Calculated properties

mercury zinc telluride (HgZnTe2) [No. 160]
functional: TPSS
calculated energy separation between the highest filled and lowest empty states: 0.000 eV

Tl2Ga2SSe3 [No. 156], P_Se center (site 2 of 3), 16.7% P
functional: LDA
calculated energy separation between the highest filled and lowest empty states: 0.000 eV

sodium bismuth oxide (Na3BiO4) [No. 13], neutral V_O center (4-fold site), 32-atom cell
functional: HSE06+D3(BJ)
calculated energy separation between the highest filled and lowest empty states: 1.501 eV

gallium aluminum arsenide (GaAl4As5) [No. 44], neutral V_As center (next to 4 Al), 30-atom cell
functional: PBE+D4
remark: doubtful: the moment doesn't fit the electron count, so bands are partly filled on this k-mesh
calculated energy separation between the highest filled and lowest empty states: 0.000 eV

In4Al2As3Sb3 [No. 1]
functional: HSE06
calculated energy separation between the highest filled and lowest empty states: 0.081 eV

alpha-disodium disulfide, Br_S center (site 2 of 2), 16.7% Br
functional: revPBE+D3(BJ)
calculated energy separation between the highest filled and lowest empty states: 0.000 eV

In5P2AsSb2 [No. 8], neutral V_P center (site 2 of 2), 30-atom cell
functional: r²SCAN
calculated energy separation between the highest filled and lowest empty states: 0.000 eV

Ge5Si3 [No. 156], neutral V_Ge center (site 5 of 5), 32-atom cell
functional: HSEsol
remark: doubtful: the moment doesn't fit the electron count, so bands are partly filled on this k-mesh
calculated energy separation between the highest filled and lowest empty states: 0.000 eV
net spin magnetic moment per cell: 0.500 Bohr magnetons
largest atomic spin magnetic moment: 0.089 Bohr magnetons

rubidium zinc arsenide (RbZn4As3) [No. 123], neutral V_As center (8-fold site), 32-atom cell
functional: r2SCAN+rVV10
calculated energy separation between the highest filled and lowest empty states: 0.000 eV

potassium gold(III) chloride (KAuCl4) [No. 14], neutral Au_i center, 24-atom cell
functional: PBEsol+D3(BJ)
remark: doubtful
calculated energy separation between the highest filled and lowest empty states: 0.026 eV

rock-salt indium mononitride [No. 225], Se_N center, 1 in 16
functional: PBE
calculated energy separation between the highest filled and lowest empty states: 0.000 eV

Ca6SnGeO2 [No. 225], Sb_Ge center, 1 in 4
functional: PBE
calculated energy separation between the highest filled and lowest empty states: 0.000 eV

Hg3STe2 [No. 156], neutral Hg_S center, 24-atom cell
functional: HSE06
calculated energy separation between the highest filled and lowest empty states: 0.114 eV

cadmium zinc oxide (Cd2Zn3O5) [No. 8]
functional: WC
calculated energy separation between the highest filled and lowest empty states: 0.143 eV

Ba3SrH6N2Se12 [No. 174]
functional: HSE06@PBE
calculated energy separation between the highest filled and lowest empty states: 0.729 eV

CdHgSTe [No. 25]
functional: PBEsol
calculated energy separation between the highest filled and lowest empty states: 0.000 eV

Si3CGe2 [No. 156], neutral V_C center (4-fold site), 36-atom cell
functional: r²SCAN
calculated energy separation between the highest filled and lowest empty states: 0.000 eV

Hg3Zn3S4Se2 [No. 156], P_Se center (next to 4 Hg), 1 in 6
functional: LDA
calculated energy separation between the highest filled and lowest empty states: 0.000 eV

tsumoite (bismuth monotelluride), Se_Te center (site 3 of 3), 16.7% Se
functional: HSE06@PBE
calculated energy separation between the highest filled and lowest empty states: 0.180 eV

CdHgTe2 [R3m], Ga substituting for Hg, 1 in 7
functional: r²SCAN
calculated energy separation between the highest filled and lowest empty states: 0.000 eV

Sn3SiGe4 [No. 8], neutral V_Sn center (site 2 of 3), 32-atom cell
functional: WC
calculated energy separation between the highest filled and lowest empty states: 0.000 eV

Ga4AsN3 [No. 215], Pb_Ga center, 1 in 16
functional: PBEsol
calculated energy separation between the highest filled and lowest empty states: 0.000 eV

Cd3Zn3S2Te4 [No. 156]
functional: PBEsol
calculated energy separation between the highest filled and lowest empty states: 0.000 eV

In2Ga3PAs4 [No. 119]
functional: PBEsol
calculated energy separation between the highest filled and lowest empty states: 0.152 eV

scandium gold tin germanide (Sc2Au2SnGe) [No. 115], neutral Sn_i center, 24-atom cell
functional: rev-vdW-DF2
calculated energy separation between the highest filled and lowest empty states: 0.000 eV

indium aluminum antimonide (In2AlSb3) [No. 119]
functional: PBEsol
calculated energy separation between the highest filled and lowest empty states: 0.187 eV

FeSi-type OsSi [P213], Co substituting for Os, 12.5% Co
functional: PBE
calculated energy separation between the highest filled and lowest empty states: 0.000 eV

zirconium(IV) selenide (ZrSe2) [No. 14]
functional: PBEsol
calculated energy separation between the highest filled and lowest empty states: 0.159 eV

AlBN2 [No. 156], neutral Al_B center, under -1% of biaxial strain in the (0001) plane, 36-atom cell
functional: PBE
calculated energy separation between the highest filled and lowest empty states: 4.093 eV

Ni3Pb2S2 [R-3m], neutral Pb vacancy (6-fold site), 28-atom cell
functional: PBEsol
calculated energy separation between the highest filled and lowest empty states: 0.000 eV

GeSiO4 [No. 20], neutral V_Si center, 24-atom cell
functional: HSE06@PBE
calculated energy separation between the highest filled and lowest empty states: 2.830 eV
net spin magnetic moment per cell: 4 Bohr magnetons
largest atomic spin magnetic moment: 0.597 Bohr magnetons

Ga15Ge2As10Sb3 [No. 8], close pair
functional: LDA
calculated energy separation between the highest filled and lowest empty states: 0.000 eV